{"compound": "monoclinic CdBiS2Br", "space_group": "C2/m, No. 12", "method": "r²SCAN", "E_form [eV/atom]": -0.75}
{"compound": "monoclinic Sc2GaAl3N6", "space_group": "C2/m, No. 12", "method": "PET-OMAD-S (machine-learned potential)", "E_form [eV/atom]": -1.36}
{"compound": "monoclinic ordered Hf0.75Zr0.25S1.25Se0.75", "space_group": "Cm, No. 8", "method": "r²SCAN", "remark": "doubtful: it includes the strain energy of another functional's geometry", "E_form [eV/atom]": -1.72}
{"compound": "corundum-type In2O3", "space_group": "R-3c", "method": "revPBE", "remark": "doubtful: it includes the strain energy of another functional's geometry", "E_form [eV/atom]": -1.36, "experiment": "formation enthalpy = -925.92 kJ/mol (α, 298 K)"}
{"compound": "MoSeS", "space_group": "C2/m", "method": "r2SCAN+rVV10", "remark": "doubtful: it includes the strain energy of another functional's geometry", "E_form [eV/atom]": -0.90}
{"compound": "orthorhombic ordered MoGe0.5Si1.5", "space_group": "Amm2, No. 38", "method": "r²SCAN", "remark": "doubtful: it includes the strain energy of another functional's geometry", "E_form [eV/atom]": -0.35}
{"compound": "trigonal ordered In0.25Ga0.75Te0.375Se0.625", "space_group": "P3m1, No. 156", "method": "PBE+rVV10L", "remark": "doubtful: it includes the strain energy of another functional's geometry", "E_form [eV/atom]": -0.43}
{"compound": "monoclinic Ta2Nb2Mo2C3", "space_group": "C2/m, No. 12", "method": "PET-MAD-S 1.6 (machine-learned potential)", "E_form [eV/atom]": -0.48}
{"compound": "W3MoS8", "space_group": "Imm2", "method": "r²SCAN", "remark": "doubtful: it includes the strain energy of another functional's geometry", "E_form [eV/atom]": -0.94}
{"compound": "SnCuO2", "space_group": "P4mm", "system": "sheet, 1 layer", "method": "PBE+D3(BJ)", "E_form [eV/atom]": -0.71}
{"compound": "Cu2GaAlO4", "space_group": "P-3m1", "method": "revPBE+D3(BJ)", "remark": "doubtful: it includes the strain energy of another functional's geometry", "E_form [eV/atom]": -1.60}
{"compound": "orthorhombic ordered InSe0.5S0.5", "space_group": "Pmn21, No. 31", "method": "r2SCAN+D3(BJ)-ATM", "E_form [eV/atom]": -0.70}
{"compound": "CdCl2", "space_group": "R-3m", "method": "r2SCAN+D3(BJ)", "E_form [eV/atom]": -1.38, "experiment": "formation enthalpy = -389 kJ/mol (298 K)"}
{"compound": "trigonal MoW2O9", "space_group": "P-3m1, No. 164", "method": "RPBE", "E_form [eV/atom]": -2.00}
{"compound": "tetragonal Li2AuNiO4", "space_group": "I-4m2, No. 119", "method": "GGA-PBE", "E_form [eV/atom]": -0.92}
{"compound": "stishovite (SiO2)", "space_group": "P42/mnm", "method": "vdW-DF-cx", "remark": "doubtful: it includes the strain energy of another functional's geometry", "E_form [eV/atom]": -2.86, "experiment": "formation enthalpy = -874.4 kJ/mol (stishovite, 298 K)"}
{"compound": "HfSiO4", "space_group": "Cmmm", "method": "GGA-PBE", "E_form [eV/atom]": -2.82, "experiment": "HfSiO4 (hafnon (zircon structure), I41/amd): formation enthalpy = -2050.6 kJ/mol (298 K, drop solution calorimetry)"}
{"compound": "tetragonal IrCu", "space_group": "P4/mmm, No. 123", "method": "MACE-MPA-0 (machine-learned potential)", "E_form [eV/atom]": 0.26}
{"compound": "orthorhombic Sc2AlN3", "space_group": "Immm, No. 71", "method": "LDA", "remark": "doubtful: it includes the strain energy of another functional's geometry", "E_form [eV/atom]": -2.04}
{"compound": "Si4Ge3C", "space_group": "P3m1", "method": "r²SCAN", "remark": "doubtful: it includes the strain energy of another functional's geometry", "E_form [eV/atom]": 0.29}
{"compound": "AgAlCl4", "space_group": "C2/m", "method": "PET-OMat-S+D3(BJ) (machine-learned potential)", "E_form [eV/atom]": -1.37}
{"compound": "orthorhombic In2AlAs3", "space_group": "Imm2, No. 44", "method": "PET-MAD-S 1.6 (machine-learned potential)", "E_form [eV/atom]": -0.45}
{"compound": "tetragonal ordered KAl0.5In0.5Te2", "space_group": "I-42m, No. 121", "method": "GGA-PBEsol", "E_form [eV/atom]": -0.71}
{"compound": "gamma′-AlCo3", "method": "GGA-PBEsol", "E_form [eV/atom]": -0.18}